formula, space group, case, method, result
Al2NiCo2Ru, P3m1, -, PBEsol+DMFT, largest lasting moment of a d shell in the paramagnet 0.372 μB; largest instantaneous moment of a d shell 1.444 μB; mass enhancement of the quasiparticles 1.638
PtNi7, P-6m2, +0.5% uniaxial strain along [11-20], PBEsol+DMFT, largest lasting moment of a d shell in the paramagnet 0.439 μB; largest instantaneous moment of a d shell 1.050 μB; mass enhancement of the quasiparticles 2.251
CrTe3Se8, P-3m1, -, PBEsol+DMFT, largest lasting moment of a d shell in the paramagnet 2.920 μB; largest instantaneous moment of a d shell 3.229 μB
MgV2P2O10, C2/m, -, PBEsol+DMFT, largest lasting moment of a d shell in the paramagnet 1.033 μB; largest instantaneous moment of a d shell 1.588 μB
Fe2Ba2O7, Fd-3m, at the lattice parameters of Ba2Ru2O7, PBEsol+DMFT, largest lasting moment of a d shell in the paramagnet 3.229 μB; largest instantaneous moment of a d shell 3.464 μB
Au4RuSc5, P4/mmm, -, PBEsol+DMFT, largest lasting moment of a d shell in the paramagnet 0.052 μB; largest instantaneous moment of a d shell 1.437 μB; mass enhancement of the quasiparticles 1.008
ErTiSi, P4/nmm, -, PBEsol+DMFT, largest lasting moment of a d shell in the paramagnet 0.290 μB; largest instantaneous moment of a d shell 1.653 μB; mass enhancement of the quasiparticles 1.202
ZrRuSi, P-62m, -, PBEsol+DMFT, largest lasting moment of a d shell in the paramagnet 0.093 μB; largest instantaneous moment of a d shell 1.482 μB; mass enhancement of the quasiparticles 1.080